We ran r2SCAN+rVV10 on KUBr$_{6}$ (#12) and found that its closest U–Br contact distance is 2.67 Å and its closest K–Br contact distance is 3.26 Å.
When V2Zn (P21/m) is calculated with r²SCAN, the d$_{NN}$(Zn–Zn) is 2.49 Å and the d$_{NN}$(V–V) is 2.50 Å.
We ran r²SCAN on YZrAu6 (Pmm2) and found that its d$_{NN}$(Au–Au) is 2.87 Å, its closest Zr–Au contact distance is 2.90 Å and its closest Y–Au contact distance is 2.97 Å.
We ran r2SCAN+rVV10 on SrHgRe$_{2}$O$_{8}$ (#12) and found that its closest Re–O contact distance is 1.71 Å, its closest Sr–O contact distance is 2.48 Å and its closest Hg–O contact distance is 3.14 Å.
When Pd$_{6}$Cu$_{2}$Ag (#187) is calculated with r²SCAN, the closest Pd–Cu contact distance is 2.61 Å, the d$_{NN}$(Pd–Pd) is 2.64 Å and the d$_{NN}$(Ag–Ag) is 2.73 Å.
When Ag$_{3}$Zn$_{4}$ (#71) is calculated with r²SCAN, the d$_{NN}$(Zn–Zn) is 2.68 Å and the closest Ag–Zn contact distance is 2.73 Å.
When C2H4AlCl4Cu (Pna2_1) is calculated with r2SCAN+rVV10, the closest C–H contact distance is 1.09 Å, the closest Cu–C contact distance is 2.03 Å and the closest Al–Cl contact distance is 2.11 Å.
When Sr$_{2}$Ag$_{6}$In (#164) is calculated with r²SCAN, the d$_{NN}$(Ag–Ag) is 2.82 Å, the closest Ag–In contact distance is 2.87 Å and the closest Sr–Ag contact distance is 3.30 Å.
When IrPt$_{3}$ (#129) is calculated with r²SCAN, the d$_{NN}$(Ir–Ir) is 2.66 Å and the d$_{NN}$(Pt–Pt) is 2.76 Å.
When C6H18N4O6 (P21/c) is calculated with r2SCAN+rVV10, the closest H–N contact distance is 1.03 Å, the closest C–H contact distance is 1.09 Å and the closest O–N contact distance is 1.25 Å.
We ran r²SCAN on LaPd2Sn (P63/mmc) and found that its closest Pd–Sn contact distance is 2.77 Å and its closest La–Pd contact distance is 3.05 Å.
When C10H20CdN10O10 (P-1) is calculated with r2SCAN+rVV10, the closest O–H contact distance is 0.97 Å, the closest N–H contact distance is 1.03 Å, the closest C–H contact distance is 1.08 Å, the closest C–O contact distance is 1.24 Å, the d$_{NN}$(N–N) is 1.31 Å and the closest C–N contact distance is 1.34 Å.
When Sr$_{2}$Pd$_{3}$InGa$_{4}$ (#115) is calculated with r²SCAN, the closest Pd–Ga contact distance is 2.54 Å, the closest In–Ga contact distance is 2.70 Å and the closest Sr–Ga contact distance is 3.33 Å.
When Pd3AuTe6 (R3) is calculated with r2SCAN+rVV10, the closest Pd–Te contact distance is 2.70 Å and the closest Au–Te contact distance is 2.77 Å.
When AsCl5 (Pmmn) is calculated with r2SCAN+rVV10, the closest As–Cl contact distance is 2.15 Å.
We ran r²SCAN on Sc3NS2 (Immm) and found that its closest Sc–N contact distance is 2.25 Å and its closest Sc–S contact distance is 2.54 Å.